the tetragonal Hg2 Ru6 Ta11(001) surface (I4/mmm) was studied in DFT (r2SCAN) (remark: on (001), next to Hg and Ru, at a higher saddle than the lowest, with the bond at 1.45 Å), where its transition-state energy for splitting O2 in r2SCAN equals 0.13 eV.